Simulation summary

barium hexafluororhodate(IV) (space group R$\bar{3}$m), O at the F position (OF), doped with 16.7% oxygen
functional: r²SCAN
average DOS within approximately ±0.4 eV of the Fermi level: 0.011 states/eV per atom
M$_{tot}$ per cell: 2 μB
largest on-site spin moment: 0.796 μB

MnFeCo$_2$Ni$_4$ (space group P4mm)
functional: PBEsol
average DOS within approximately ±0.4 eV of the Fermi level: 1.134 states/eV per atom
spin polarization around the Fermi energy: -1.02 %
largest on-site spin moment: 2.810 μB

Ag$_8$Cu (space group P$\bar{3}$m1)
functional: HSE06
average DOS within approximately ±0.4 eV of the Fermi level: 0.222 states/eV per atom

NbMo$_2$CrC$_2$ (space group P3m1), Zr at the Nb position (ZrNb), 1-in-4 replacement
functional: r²SCAN
remark: doubtful: the average over energy may be far from the value at the Fermi level itself, and can even change the other way
average DOS within approximately ±0.4 eV of the Fermi level: 0.552 states/eV per atom

BaMg$_4$Ge$_3$ (space group P4/mmm), neutral interstitial Ge (Ge$_\text{i}$), 32-atom simulation cell
functional: LDA
average DOS within approximately ±0.4 eV of the Fermi level: 0.239 states/eV per atom

Pt$_2$Sn$_3$ (space group P6$_3$/mmc), Ag at the Pt position (AgPt), doped with 25% silver
functional: SCAN
average DOS within approximately ±0.4 eV of the Fermi level: 0.313 states/eV per atom

Ti$_5$In$_2$As (space group Fmmm)
functional: r2SCAN+rVV10
average DOS within approximately ±0.4 eV of the Fermi level: 0.768 states/eV per atom

cobalt sulfarsenide (space group Pmn2$_1$), Cl at the S position (ClS), 1-in-8 replacement
functional: PBEsol
average DOS within approximately ±0.4 eV of the Fermi level: 0.324 states/eV per atom